r2SCAN+rVV10 predicts that trigonal MnNi2S2 in No. 164 has a largest atomic magnetic moment of 4.12 μB, a saturation magnetisation μ_0M_s of 0.53 T, an abs(P(E_F)) of 66 % and an energy of the lowest non-ferromagnetic order relative to the ferromagnetic state of 32 meV per magnetic atom. r2SCAN+U predicts that rhombohedral RuInNi2O6 in No. 146 has an E_form of -1.37 eV/atom. r2SCAN+U gives trigonal ScFeZn4O7 in No. 156 a V/N of 11.7 Å3/atom. r2SCAN meta-GGA gives hexagonal Au3CaSi2 in No. 191 a theoretical density of 9.93 g/cm³, a cohesive energy of 3.86 eV/atom and a D(E_F) of 0.32 per eV per atom.